Computed values

* SnSe2 (Pbcn): MACE-MPA-0 (machine-learned potential) (remark: without LO-TO splitting) highest zone-center phonon 152 cm-1
* Ru3As10P2 (P-1): r2SCAN formation energy -0.27 eV/atom